Calculations on RuOF4 + HBr → RuOBrF3 + HF (gas-phase protonolysis) with transition-state theory with Eckart tunneling on PW6B95-D3(BJ)//ωB97X-D3(BJ) (remark: the same calculation in ωB97M-V missed its lab check on rates; part of the path wasn't followed, so the barrier may be higher) yield a log10 of the bimolecular rate constant in cm³/(molecule·s) at 100 °C (high-pressure limit) of -18.8, a log10 of the bimolecular rate constant in cm³/(molecule·s) at 200 °C (high-pressure limit) of -17.5, a log10 of the bimolecular rate constant in cm³/(molecule·s) at 300 °C (high-pressure limit) of -16.7 and a log10 of the bimolecular rate constant in cm³/(molecule·s) at 400 °C (high-pressure limit) of -16.1.
With transition-state theory with Eckart tunneling on PBE0-D3(BJ)//ωB97X-D3(BJ), we obtain for the gas-phase protolysis Ni(EtCp)2 + CH3OH → Ni(CH3O)(EtCp) + EtCpH (EtCpH: 1-ethylcyclopentadiene) (remark: the same calculation in ωB97M-V missed its lab check on rates) a log10 of the bimolecular rate constant in cm³/(molecule·s) at 100 °C (high-pressure limit) of -25.9, a log10 of the bimolecular rate constant in cm³/(molecule·s) at 200 °C (high-pressure limit) of -23.5, a log10 of the bimolecular rate constant in cm³/(molecule·s) at 300 °C (high-pressure limit) of -22.0 and a log10 of the bimolecular rate constant in cm³/(molecule·s) at 400 °C (high-pressure limit) of -20.9.
With transition-state theory with Eckart tunneling on r²SCAN-D4//ωB97X-D3(BJ), we obtain for the oxidative addition reaction Rh(CH2CHCH2)(CO)2 + CH3OH → RhH(CH2CHCH2)(CH3O)(CO)2 in the gas phase (remark: the same calculation in ωB97M-V missed its lab check on rates; may be far slower at low pressure) a log10 of the bimolecular rate constant in cm³/(molecule·s) at 100 °C (high-pressure limit) of -33.6, a log10 of the bimolecular rate constant in cm³/(molecule·s) at 200 °C (high-pressure limit) of -29.7, a log10 of the bimolecular rate constant in cm³/(molecule·s) at 300 °C (high-pressure limit) of -27.0 and a log10 of the bimolecular rate constant in cm³/(molecule·s) at 400 °C (high-pressure limit) of -25.1.
Calculations on the gas-phase protolysis WH2Cp2 + CH3SH → WH2(CH3S)Cp + CpH with transition-state theory with Eckart tunneling on ωB97M-V//ωB97X-D3(BJ) (remark: this method missed its lab check on rates; part of the path wasn't followed, so the barrier may be higher) yield a log10 of the bimolecular rate constant in cm³/(molecule·s) at 100 °C (high-pressure limit) of -36.1, a log10 of the bimolecular rate constant in cm³/(molecule·s) at 200 °C (high-pressure limit) of -31.6, a log10 of the bimolecular rate constant in cm³/(molecule·s) at 300 °C (high-pressure limit) of -28.6 and a log10 of the bimolecular rate constant in cm³/(molecule·s) at 400 °C (high-pressure limit) of -26.5.
With transition-state theory with Eckart tunneling on ωB97M-V//ωB97X-D3(BJ), we obtain for Ga(C2H5)(NH2)2 + NH3 → Ga(NH2)3 + C2H6 (gas-phase protonolysis) (remark: this method missed its lab check on rates) a log10 of the bimolecular rate constant in cm³/(molecule·s) at 100 °C (high-pressure limit) of -28.5, a log10 of the bimolecular rate constant in cm³/(molecule·s) at 200 °C (high-pressure limit) of -25.5, a log10 of the bimolecular rate constant in cm³/(molecule·s) at 300 °C (high-pressure limit) of -23.5 and a log10 of the bimolecular rate constant in cm³/(molecule·s) at 400 °C (high-pressure limit) of -22.0.
With transition-state theory with Eckart tunneling on PBE0-D3(BJ)//ωB97X-D3(BJ), we obtain for the oxidative addition reaction CoCl2 + CH4 → CoH(CH3)Cl2 in the gas phase (remark: the same calculation in ωB97M-V missed its lab check on rates; needs a change of spin, so may be far slower; may be far slower at low pressure) a log10 k_∞ (cm³ molec⁻¹ s⁻¹, doublet PES, T = 100 °C) of -43.3, a log10 k_∞ (cm³ molec⁻¹ s⁻¹, doublet PES, T = 200 °C) of -36.6, a log10 k_∞ (cm³ molec⁻¹ s⁻¹, doublet PES, T = 300 °C) of -32.2 and a log10 k_∞ (cm³ molec⁻¹ s⁻¹, doublet PES, T = 400 °C) of -29.1.
Calculations on the gas-phase protolysis Ru(MeCp)2 + HCOOH → Ru(HCOO)(MeCp) + MeCpH (MeCpH: 1-methylcyclopentadiene) with transition-state theory with Eckart tunneling on PW6B95-D3(BJ)//ωB97X-D3(BJ) (remark: the same calculation in ωB97M-V missed its lab check on rates) yield a log10 of the bimolecular rate constant in cm³/(molecule·s) at 100 °C (high-pressure limit) of -38.3, a log10 of the bimolecular rate constant in cm³/(molecule·s) at 200 °C (high-pressure limit) of -33.1, a log10 of the bimolecular rate constant in cm³/(molecule·s) at 300 °C (high-pressure limit) of -29.8 and a log10 of the bimolecular rate constant in cm³/(molecule·s) at 400 °C (high-pressure limit) of -27.4.
With transition-state theory with Eckart tunneling on CCSD(T)//ωB97X-D3(BJ), we obtain for the gas-phase abstraction RuF5 + CH3 → RuF4 + CH3F (remark: not checked against measurements; overstated, as the saddle lies below the reactants; its basis overbinds saddles with such heavy atoms, so the barrier is probably too low) a log10 of the bimolecular rate constant in cm³/(molecule·s) at 100 °C (high-pressure limit) of -10.2, a log10 of the bimolecular rate constant in cm³/(molecule·s) at 200 °C (high-pressure limit) of -10.8, a log10 of the bimolecular rate constant in cm³/(molecule·s) at 300 °C (high-pressure limit) of -11.1 and a log10 of the bimolecular rate constant in cm³/(molecule·s) at 400 °C (high-pressure limit) of -11.4.